Computed values

Crystal  Space group  Case  Theory  Result
O₇Si₂SrTi  Cmcm  p-type transport  HSE06 with spin–orbit coupling  highest power factor normalised by the relaxation time at 300 K 15 ×10¹⁰ W/(m K² s); highest power factor normalised by the relaxation time at 600 K 26 ×10¹⁰ W/(m K² s); highest power factor normalised by the relaxation time at 900 K 30 ×10¹⁰ W/(m K² s)
Mg₂MnO₄  Cmmm  -  r2SCAN+U  maximum phonon wavenumber 713 1/cm; highest Γ-point LO phonon wavenumber 713 1/cm; average phonon wavenumber 422 1/cm; Θ_D from the first moment of the phonon DOS 809 K; maximum phonon gap 0 1/cm; vibrational zero-point energy 78.4 meV per atom